Formula & Symmetry & Case & Functional & Formation energy [eV/atom] \\
\hline
tetragonal K₄HfSe₄ & I4̄2m & - & hybrid DFT (HSE06) & -1.37 \\
orthorhombic NaCu₂TaSe₄ & Ama2 & non-spin-polarized & DFT-PBE & -0.65 \\
monoclinic CaFeO₃ & P2₁/c & - & hybrid DFT (HSE06) & -2.06 \\
monoclinic BaVS₃ & P2₁/c & - & DFT (r2SCAN) & -1.54 \\
tetragonal RbV₂HTe₂ & P4/mmm & - & r2SCAN+rVV10 & -0.75 \\
hexagonal LaRe₃B₂ & P6/mmm & - & DFT (r2SCAN) & -0.07 \\
tetragonal LiMg₂GaS₄ & I4̄2m & - & DFT (r2SCAN) & -1.41 \\
CuAu-I-type MnPd & - & - & DFT (r2SCAN) & -0.55 \\
InSeF & P3m1 & - & r2SCAN+rVV10 & -1.41 \\
orthorhombic KCaAs & Pnma & - & r2SCAN+rVV10 & -1.04 \\
CuNiF6 & R-3 & - & r2SCAN+U & -1.74 \\
tetragonal Rb₂CrF₆ & I4/mmm & - & DFT-PBE & -2.75 \\